Simulation summary

| formula | space group | system | theory | remark | result |
|---|---|---|---|---|---|
| NiAg8In5 | Amm2, #38 | Zn on the In site (Zn_In) (site 2 of 5), 20% Zn-doped | r²SCAN | - | average distance from the impurity site to the 12 nearest atoms 2.871 Å; change in average atomic volume -3.165 % |
| In5Sn3 | P4/mmm, #123 | Pb on the Sn site (Pb_Sn) (site 1 of 2), 8.33% Pb-doped | r²SCAN | doubtful: the cells may differ in a second way, such as a distortion that only some of them made, so their differences needn't come from the stated change | average distance from the impurity site to the 12 nearest atoms 3.432 Å |
| cubic perovskite BaZrO3 | - | Mg on the Ba site (Mg_Ba), 1-in-8 replacement | GGA-PBEsol | doubtful: the result may have an error that comes from the set-up or the analysis | average distance from the impurity site to the 12 nearest atoms 2.842 Å |
| CsCaAt3 | P6_3/mmc, #194 | Ba on the Cs site (Ba_Cs), 1-in-6 replacement | r²SCAN | doubtful: a reported test of magnetic order or of stability may not show what is said of it | average distance from the impurity site to the 12 nearest atoms 4.391 Å |
| NbRh | Pmma, #51 | Ni on the Rh site (Ni_Rh) (site 2 of 2), 1-in-12 replacement | r²SCAN | doubtful: the cell, or its vacuum, may be too small for this result | average distance from the impurity site to the 12 nearest atoms 2.784 Å |
| PtAg3 | Pm-3m, #221 | Re on the Ag site (Re_Ag), 1-in-24 replacement | r²SCAN | - | average distance from the impurity site to the 12 nearest atoms 2.816 Å; change in average atomic volume -0.252 % |
| 6H-BaRuO3 | P63/mmc | Lu substituting for Ba (site 2 of 2), 1 in 6 | r²SCAN | doubtful: the result may have an error that comes from the set-up or the analysis | average distance from the impurity site to the 12 nearest atoms 2.754 Å |
| L12 Fe3Pt | Pm-3m, #221 | Sb on the Fe site (Sb_Fe), 1-in-24 replacement | r²SCAN | - | average distance from the impurity site to the 12 nearest atoms 2.762 Å |
| cubic SrTiO3 | - | Er on the Sr site (Er_Sr), 1-in-8 replacement | GGA-PBEsol | doubtful: the cell's symmetry or starting geometry may have kept it from a lower structure | average distance from the impurity site to the 12 nearest atoms 2.696 Å; change in average atomic volume -0.509 % |
| La4RuSn | C2/c, #15 | Sr on the La site (Sr_La) (next to 8 La, 2 Ru and 2 Sn), 1-in-16 replacement | r²SCAN | - | average distance from the impurity site to the 12 nearest atoms 3.714 Å |
| L12 Ni3Al | - | Pb on the Ni site (Pb_Ni), 16.7% Pb-doped | r²SCAN | - | average distance from the impurity site to the 12 nearest atoms 2.662 Å; change in average atomic volume 16.00 % |
| hexagonal perovskite Ba5Ta4O15 | - | Hf on the Ba site (Hf_Ba) (site 1 of 3), 1-in-5 replacement | r²SCAN | doubtful: the result may have an error that comes from the set-up or the analysis | average distance from the impurity site to the 12 nearest atoms 2.745 Å |
| In | I4/mmm | Nb substituting for In, 1 in 32 | r²SCAN | - | average distance from the impurity site to the 12 nearest atoms 3.165 Å; change in average atomic volume -2.781 % |
| Mg2PdZn5 | I4/mmm, #139 | Cu on the Mg site (Cu_Mg), 1-in-8 replacement | r²SCAN | - | average distance from the impurity site to the 12 nearest atoms 2.698 Å; change in average atomic volume -1.853 % |
| Fe4Co | P-3m1, #164 | Ni on the Fe site (Ni_Fe) (site 3 of 4), 12.5% Ni-doped | r²SCAN | doubtful: the cells may be in different spin or electronic states, so their differences needn't come from the stated change | average distance from the impurity site to the 12 nearest atoms 2.502 Å |
| tetragonal BaTiO3 | P4mm, #99 | Lu on the Ba site (Lu_Ba), 1-in-8 replacement | r²SCAN | doubtful: the result may have an error that comes from the set-up or the analysis | average distance from the impurity site to the 12 nearest atoms 2.769 Å |
| L12 TaCo3 | Pm-3m | Be substituting for Co, 16.7% Be | r²SCAN | - | average distance from the impurity site to the 12 nearest atoms 2.540 Å; change in average atomic volume -0.866 % |
| Zr3AlC2 MAX phase | P63/mmc | Ru substituting for Al, 1 in 6 | r²SCAN | doubtful: the cells may differ in a second way, such as a distortion that only some of them made, so their differences needn't come from the stated change | average distance from the impurity site to the 12 nearest atoms 3.126 Å |
| MgZnGa6 | P4/mmm | Sn substituting for Ga (next to 8 Ga, 2 Mg and 2 Zn), 1 in 24 | r²SCAN | doubtful: the result may have an error that comes from the set-up or the analysis | average distance from the impurity site to the 12 nearest atoms 3.062 Å |
| AgCuTl2Cl6 | I4/mmm, #139 | Ga on the Tl site (Ga_Tl), 1-in-8 replacement | GGA-PBEsol | doubtful: the cell's symmetry or starting geometry may have kept it from a lower structure | average distance from the impurity site to the 12 nearest atoms 3.401 Å; change in average atomic volume -0.400 % |
| BaHf2O5 | C2/m | Pb substituting for Ba (12-fold site), 1 in 6 | HSE | doubtful: the result may have an error that comes from the set-up or the analysis | average distance from the impurity site to the 12 nearest atoms 2.993 Å |
| L12 Fe3Ge | - | Sn on the Fe site (Sn_Fe), 4.17% Sn-doped | GGA-PBEsol | - | average distance from the impurity site to the 12 nearest atoms 2.644 Å; change in average atomic volume 2.030 % |
| Ba3W2O9 | R-3c, #167 | Lu on the Ba site (Lu_Ba), 1-in-6 replacement | HSE | doubtful: the result may have an error that comes from the set-up or the analysis | average distance from the impurity site to the 12 nearest atoms 2.808 Å |
| KCdN3O6 | R3, #146 | Mg on the K site (Mg_K), 1-in-4 replacement | r²SCAN | - | average distance from the impurity site to the 12 nearest atoms 2.531 Å; change in average atomic volume -0.034 % |
| Cu3Al | P3m1, #156 | Ga on the Al site (Ga_Al) (site 1 of 2), 12.5% Ga-doped | r²SCAN | - | average distance from the impurity site to the 12 nearest atoms 2.614 Å; change in average atomic volume -0.034 % |
| Tl2ReCl6 | Fm-3m, #225 | Zn on the Tl site (Zn_Tl), 1-in-8 replacement | r²SCAN | not the ground state; doubtful: the cell's symmetry or starting geometry may have kept it from a lower structure | average distance from the impurity site to the 12 nearest atoms 3.429 Å; change in average atomic volume -1.323 % |
| Fe11Co | P-6m2, #187 | Al on the Fe site (Al_Fe) (site 6 of 6), 9.09% Al-doped | r²SCAN | doubtful: the cells may be in different spin or electronic states, so their differences needn't come from the stated change | average distance from the impurity site to the 12 nearest atoms 2.562 Å |
| Au3Cu | Pm-3m | Hf substituting for Au, 16.7% Hf | r²SCAN | - | average distance from the impurity site to the 12 nearest atoms 2.866 Å |
| PtNiCu2 | I4/mmm, #139 | Fe on the Ni site (Fe_Ni), 1-in-8 replacement | r²SCAN | doubtful: the cells may be in different spin or electronic states, so their differences needn't come from the stated change | average distance from the impurity site to the 12 nearest atoms 2.603 Å; change in average atomic volume 0.715 % |
| PdTl2F6 | P-3m1, #164 | Pb on the Tl site (Pb_Tl), 1-in-6 replacement | HSE | doubtful: the result may have an error that comes from the set-up or the analysis | average distance from the impurity site to the 12 nearest atoms 2.869 Å |
| Ba2CdWO6 | I4/m, #87 | Ca on the Ba site (Ca_Ba), 1-in-6 replacement | HSE | doubtful: the result may have an error that comes from the set-up or the analysis | average distance from the impurity site to the 12 nearest atoms 2.915 Å |
| In3Sn | P4/mmm, #123 | Ga on the Sn site (Ga_Sn), 1-in-8 replacement | GGA-PBEsol | - | average distance from the impurity site to the 12 nearest atoms 3.263 Å; change in average atomic volume -1.378 % |